{"formula": "Sc2AuAl", "sg": "P4/mmm", "case": "gold-197 Mössbauer spectra", "xc": "r2SCAN", "quadrupole splitting (Au) [mm/s]": 0.49, "field gradient Vzz (Au) [×10²¹ V/m²]": 4.61, "field gradient's asymmetry (Au)": 0.00}
{"formula": "BaAuBi", "sg": "I41md", "case": "gold-197 Mössbauer spectra", "xc": "r2SCAN+rVV10", "quadrupole splitting (Au) [mm/s]": 4.11, "field gradient Vzz (Au) [×10²¹ V/m²]": 38.8, "field gradient's asymmetry (Au)": 0.00}
{"formula": "GaAlSb2", "sg": "R3m", "case": "Sb vacancy, site 3a at 0 0 0.63", "xc": "DD-RSH-CAM", "transition level above valence band (+1/-1) [eV]": 0.29, "transition level below conduction band (+1/-1) [eV]": 0.86}
{"formula": "ZnO", "sg": "F-43m", "case": "S on O's site", "xc": "r2SCAN with HSE06 band edges", "remark": "further charges may be stable", "transition level above valence band (+2/0) [eV]": 0.03, "transition level below conduction band (+2/0) [eV]": 2.37}
{"formula": "Ia-3d Y3Al5O12(110) on Pnma SrHfO3(001)", "xc": "r2SCAN+rVV10", "work of separation [J/m²]": 2.24, "interface dipole [eV]": -1.01}
{"formula": "Y12Ni6Bi", "sg": "Im-3", "xc": "r2SCAN", "Curie temperature [K]": 5.8, "mean field temperature [K]": 7.3, "Curie Weiss temperature [K]": 7.3, "magnon bandwidth [meV]": 23}
{"formula": "FeH2P2O7 (iron(II) dihydrogen pyrophosphate)", "sg": "C2/c", "case": "evaluated at temperature T = 300 K", "xc": "r2SCAN+U", "median lifetime (heat carriers) [ps]": 5.7}
{"formula": "ZrP2 (zirconium diphosphide)", "sg": "Pnma", "case": "electron carriers", "xc": "r2SCAN + spin-orbit coupling", "remark": "The undoped crystal's own electrons and holes change the coefficient by 10 μV/K or more up to 10²¹ per cm³ at 300 K, up to 10²¹ at 600 K and up to 10²¹ at 900 K, and the second set's often at heavier doping and lower temperature too. Those values hang on the overlap, and on giving electrons and holes the same relaxation time. r2SCAN can close a real gap. HSE06 gives these bands no gap", "Seebeck coefficient at 300 K (doping 1e+18 per cm³) [μV/K]": -2, "Seebeck coefficient at 300 K (doping 1e+19 per cm³) [μV/K]": -2, "Seebeck coefficient at 300 K (doping 1e+20 per cm³) [μV/K]": -2}